Relaxed structures from a DFT study of the gas-phase protolysis Ta(CH3O)2F3 + CH3OH → Ta(CH3O)3F2 + HF

They can include metastable forms and fragments. Learned potentials proposed many of the starting structures.

A free molecule (2 C, 3 F, 6 H, 2 O and 1 Ta atoms, singlet), relaxed in ωB97X-D3(BJ):
14
pbc="F F F"
Ta 0.504 0.492 -0.964
C 1.784 -1.525 0.999
H 1.631 -0.781 1.797
H 1.206 -2.435 1.225
H 2.852 -1.784 0.937
O 1.362 -0.998 -0.245
C -2.421 0.808 -0.011
H -2.959 -0.124 0.219
H -2.028 1.248 0.919
H -3.116 1.515 -0.489
O -1.359 0.529 -0.903
F 0.522 1.277 0.784
F 1.485 1.986 -1.545
F 0.538 -0.207 -2.723

A free molecule (3 C, 2 F, 9 H, 3 O and 1 Ta atoms, singlet), relaxed in ωB97X-D3(BJ):
18
pbc="F F F"
Ta 0.531 0.183 -0.319
C 0.295 -2.859 0.026
H 1.103 -3.483 0.441
H 0.323 -2.909 -1.074
H -0.672 -3.246 0.385
O 0.464 -1.527 0.47
C 1.092 1.844 2.417
H 0.333 2.615 2.63
H 1.197 1.195 3.303
H 2.058 2.338 2.219
O 0.705 1.084 1.311
C -2.052 0.902 -1.817
H -2.989 0.465 -1.437
H -2.262 1.914 -2.198
H -1.662 0.276 -2.636
O -1.112 0.989 -0.763
F 0.477 -0.695 -2.034
F 2.17 0.917 -0.926

The reactants' complex (3 C, 3 F, 10 H, 3 O and 1 Ta atoms, singlet), relaxed in ωB97X-D3(BJ):
20
pbc="F F F"
Ta -0.396 0.105 0.023
C 0.7 -2.299 1.76
H 0.067 -3.066 2.237
H 1.521 -2.802 1.222
H 1.127 -1.651 2.545
O -0.067 -1.538 0.871
C -3.281 1.171 0.152
H -4.04 0.685 -0.481
H -3.738 1.445 1.115
H -2.913 2.08 -0.351
O -2.217 0.271 0.38
F 0.429 0.974 1.537
F -0.321 1.843 -0.809
F -0.404 -0.666 -1.719
C 2.301 0.547 -1.798
H 1.922 -0.231 -2.469
H 1.896 1.523 -2.102
H 3.4 0.555 -1.809
O 1.84 0.207 -0.475
H 2.173 0.846 0.171
